Compound; Symmetry; System; Functional; Work function Φ [eV]
intermetallic Ta6Nb; -; film, in (100) orientation,, about 10 Å thick ({210} on the underlying cubic axes), with V for the outermost Ta; PBEsol; 4.2
ZrIr2In; I4/mmm; (100) surface, 4.3 Å film; vdW-DF-C09; 4.0
intermetallic NiCu2Zn3; P-3m1, no. 164; (10-10) slab, 7.1 Å film; HSE06; 4.5
intermetallic Ta5WMo6; Immm, no. 71; (001) slab, 6.8 Å film; HSE06; 4.7
yttrium zirconium nitride (YZr4N4); I4/m, no. 87; (001) slab, 4.5 Å film; HISS; 2.2
hafnium titanium vanadium selenide (HfTi2VSe8); P2/m, no. 10; 2D sheet, 2 layers; r²SCAN+D3(BJ); 5.8
intermetallic Nb2Rh; I4/mcm, no. 140; (101) slab, 4.0 Å film; PBEsol; 4.2
yttrium palladium silicide (YPd2Si2); -; film, in (100) orientation,, about 8 Å thick, with Pt for the outermost Pd; optB86b-vdW; 4.5